DFT results

adsorbate-free Rh (111) facet, surface Rh atom (bonded to 9 Rh, and to O of the adsorbate; 0.1 Å above the adsorbate-free surface's top heavy atom; one of 4 alike) beside reacted H2O2 (split into O (on Rh) and H2O (on Rh)), coverage 1.01 per nm²
functional: r2SCAN+rVV10
remark: other products may be lower
lower end of the Rh–Rh bond-length range: 2.67 Å
upper end of the Rh–Rh bond-length range: 2.75 Å
interatomic distance of the Rh-O bond (substrate to adsorbate): 1.98 Å